Si(100)-(2×1), with one F on each dimer atom, etch step F2(g) → F (on a further Si and a further Si) + F (on the site's own Si), with the surface's Si-Si parted (the first reaction of F2 near the Si-Si back bond of (*Ge)(*Si)SiF2; once the site has reacted with 1 F2; Ge in place of one of the site's Si neighbours), 1.18 nm² cell by r²SCAN+rVV10 → ΔE_ZPE of adsorption into the pre-reaction state 0.02 eV, zero-point energy difference, product minus isolated reactants 0.05 eV
F-terminated m-HfO2(-111) (18.3 F nm⁻²), ligand transfer F* + AlCl(CH3)2 → CH3* + AlFCl(CH3), which hands CH3 to a top Hf atom (originally bonded to 5 F and 3 O), lateral cell area of 1.31 nm² by r²SCAN+rVV10 (remark: the starting site has a lower form; the surface is metastable, as it has a lower form) → ZPE correction to E_ads before reaction 0.06 eV
a-SiO2 (4.1 OH/nm²), etch step (*O)2SiF2 + CHF3(g) → (*O)SiF3 + *OCHF2 (CHF3 breaking the Si-O back bond; once the site has reacted with 1 HF), 1.45 nm² slab cell, reaction at the Si with starting bonds of 1.57 and 1.58 Å to F and 1.60 and 1.61 Å to O, of which the 1.61 Å one is cleaved by r²SCAN+rVV10 (remark: one patch of a glass that a learned potential made; one site of one small amorphous model; the surface is metastable, as it has a lower form) → ΔE_ZPE of adsorption into the pre-reaction state 0.02 eV, zero-point energy difference, product minus isolated reactants 0.03 eV